At the B3LYP-D4/C-PCM with no outer waters level, [SbOF3(OH)2]2− in water (singlet with an octahedral ligand arrangement) shows a shortest bond length from Sb to F of 2.010 Å, a longest bond length from Sb to F of 2.016 Å, a bond length from Sb to oxo of 1.889 Å, a shortest bond length from Sb to hydroxide of 2.017 Å and a longest bond length from Sb to hydroxide of 2.022 Å.